First-principles data

monoclinic CaO16V6 (Pm, no. 6); r2SCAN; modulus of elasticity in shear: 32 GPa; Young's modulus of elasticity: 81 GPa